In5P4Sb (No. 160), (11-20) surface, 8.5 Å film by PET-OMat-S+D3(BJ) (machine-learned potential) -> surface energy 0.67 J/m²
InAlO3 (indium aluminum oxide) (No. 155), lead substitutional on indium (Pb_In), 1 in 8 by PBEsol -> substitution energy 2.76 eV
lanthanum lutetium oxide (No. 62), (001) surface, 11.6 Å film by PBE -> electron affinity 1.90 eV
SrCaGe (Pnma), (001) surface, 13.8 Å film by PBE -> surface energy 0.61 J/m²
Al3GaAs4 (aluminum gallium arsenide) (No. 215) by LDA -> highest zone-centre vibration of the computed cell 378.4 cm⁻¹
Sn5Ge4Si (No. 8), gallium substitutional on tin (Ga_Sn) (site 3 of 5), 1 in 15 by PBEsol -> substitution energy -0.19 eV
Mg2AgCuSb2 (magnesium silver copper antimonide) (No. 160) by PBE+D3 -> density of states within about 0.4 eV of the Fermi level 0.174 states/eV per atom
MnZnSe2 (manganese zinc selenide) (No. 156), (11-20) surface, 8.1 Å film by PBE -> largest spin moment on one atom 4.290 μB
corundum-type In2O3 (R-3c), (0001) surface, 7.3 Å film by PBEsol -> electron affinity 5.16 eV [observed: In2O3 (Ia-3): electron affinity = 4.5 eV]
Mg2SnZnO4 (magnesium tin zinc oxide) (No. 107), (110) surface, 8.7 Å film by PBEsol -> mean distance to the nearest neighbour 2.003 Å, distance between the film's outermost nuclei 8.414 Å, shortest distance between two atoms 1.891 Å
B3 aluminum antimonide, (110) surface, 10.9 Å film by HSE06 -> ionization potential 5.28 eV [observed: ionisation energy = 5.15 eV (single crystal, (110) face, photoelectric threshold)]
CdZnSiS4 (No. 74) by PET-MAD-S 1.6+D3(BJ) (machine-learned potential) -> elastic Debye temperature 317.2 K
CsLuS2 (R-3m), (11-20) surface, 6.0 Å film by r2SCAN -> surface energy 0.66 J/m²
indium monosulfide, phosphorus substitutional on sulfur (P_S) in a sheet, 25% P by LAK -> net spin moment of the cell 1 μB, largest spin moment on one atom 0.294 μB
InGa2AlP2As2 (No. 6) by PBE -> calculated band gap 0.58 eV
Sr2ZrTiO6 (I4/m), (100) surface, 5.6 Å film by PBEsol -> mean distance to the nearest neighbour 2.003 Å, distance between the film's outermost nuclei 4.775 Å, shortest distance between two atoms 1.764 Å